DFT results

r2SCAN + spin-orbit coupling predicts that C16H12BrN [C2, #5] has a SOC-induced valence-band spin splitting of 0.00 meV and a spin-orbit-induced spin splitting in the conduction band of 0.00 meV.
r²SCAN gives BaGaB4O8(OH)·H2O [P-1, #2] a ratio of bulk to shear moduli (K/G) of 2.49, a longitudinal sound velocity vL of 5.27 km/s, a speed of sound (transverse waves) of 2.69 km/s, a Debye sound velocity vD of 3.02 km/s, a θD of 407 K and a minimum lattice thermal conductivity of 1.2 W m⁻¹ K⁻¹.
r²SCAN gives SrTcMnP2 [I-4m2] a reflectance (λ = 450 nm) of 42 %, a reflectance (λ = 550 nm) of 47 %, a reflectance (λ = 633 nm) of 45 % and a reflectance (λ = 650 nm) of 45 %.
r²SCAN predicts that CoFeGe4 [I4/mcm, #140] has a L* (CIELAB colour) of 81, a CIELAB a* of 2, a yellowness (b*) of 3 and a chroma in the CIE L*a*b* colour space of 4.
r2SCAN+U gives F6LiNa2Ti [P2_1/c, #14] a magnitude of e²qQ/h at the Li site of 0.062 MHz, a frequency of the uppermost Li NQR line of 0.032 MHz, a zz component of the Ti electric-field-gradient tensor in its principal axis system of 7.91 ×10²¹ V/m², a Ti-site field-gradient asymmetry parameter of 0.20, a magnitude of e²qQ/h at the Ti site of 47.2 MHz and a frequency of the uppermost Ti NQR line of 10.1 MHz.
r2SCAN+rVV10 shifted to the HSE06 gap gives In2MgTe4 [I-42m, #121] an ordinary-ray index of refraction at a wavelength of 589 nm of 3.17 and a refractive index along the c axis at 589 nm of 3.32.
r²SCAN predicts that Na8Si7O18 [R-3m] has an average Bader charge of Na of 0.88 e, an average Bader charge of Si of 3.33 e and an average Bader charge of O of -1.69 e.
r²SCAN gives B6Mn23 [Fm-3m, #225] a plasma frequency ωp of 1.01 eV, an RMS Fermi velocity of 0.89 ×10⁵ m/s, a resistivity–mean free path product (ρλ) of 49.1 ×10⁻¹⁶ Ω m² and a transport spin polarization of 13 %.
r²SCAN gives Ag4Bi2O5 [Pnna, #52] an energy offset between the first and second valence bands of 0.00 eV.
r2SCAN+rVV10 predicts that K3PmSm2Se6 [C2/m] has a V/N of 29.8 Å^3/atom.
r²SCAN gives Bi2PdRh [P-3m1, #164] a worst-axis resistivity scaling figure of merit ρ0 × λ of 13.2 ×10⁻¹⁶ Ω m².
r²SCAN gives BaIO6Sc [P312, #149] a CBM effective mass of 0.72 m0.
r²SCAN gives As4W5 [I4/m, #87] (remark: metallic, and in good metals electrons carry most of the heat) a ratio of bulk to shear moduli (K/G) of 1.84, a longitudinal sound velocity vL of 4.88 km/s, a speed of sound (transverse waves) of 2.74 km/s, a Debye sound velocity vD of 3.05 km/s, a θD of 354 K and a minimum lattice thermal conductivity of 0.87 W m⁻¹ K⁻¹.
r2SCAN+rVV10 shifted to the HSE06 gap predicts that C14H9Cu2N5S2 [P21] has a long-wavelength limit of the optical refractive index n∞ of 2.04, an ε_inf of 4.15, a n at 589 nm of 2.15, a long-wavelength Δn of 0.399, an optical birefringence at 589 nm of 0.460 and a direct absorption edge (α = 1 μm⁻¹) of 2.59 eV.
r²SCAN gives NiScZnZr [F-43m, #216] an absorption cross section per unit volume of a small sphere in water from 400 to 700 nm of 15 μm²/μm³ and an absorption cross section per unit volume of a small sphere in water from 700 to 1350 nm of 8.2 μm²/μm³.
r2SCAN + spin-orbit coupling gives Ba3CaO6Pb2 [P-3m1, #164] a SOC-induced valence-band spin splitting of 0.00 meV, a coefficient α of the SOC-induced valence-band spin splitting of 0.00 eV Å, a spin-orbit-induced spin splitting in the conduction band of 0.00 meV and a SOC-induced spin-splitting parameter α (conduction band) of 0.00 eV Å.